DFT results

Formula  Space group  Functional  Calculated energy band gap [eV]
GdMg  P4/mmm  r2SCAN+rVV10  0.00
ThSiSe  I4/mmm  DFT-r2SCAN  0.00
Yb4Mg3Al  Im-3m  DFT-r2SCAN  0.00
KTl2Au3Te3  R-3c  DFT-r2SCAN  0.00